First-principles data

AlTi$_{2}$C (#194), vacancy-assisted Rh migration, substitutional on the Al site, paired with V_Al | r²SCAN | magnetic moment of Rh (at the transition state): 0.02 μB | relaxation volume (at the transition state): -1.7 Å³ | shortest Rh-Al distance (at the transition state): 2.56 Å | shortest Rh-Ti distance (at the transition state): 2.71 Å